## monoclinic ordered PbS0.625Se0.375 (space group P2/m), Br-for-Se substitution (BrSe) (site 1 of 2), 1 in every 6 substituted
PBEsol results
substitution energy: -0.07 eV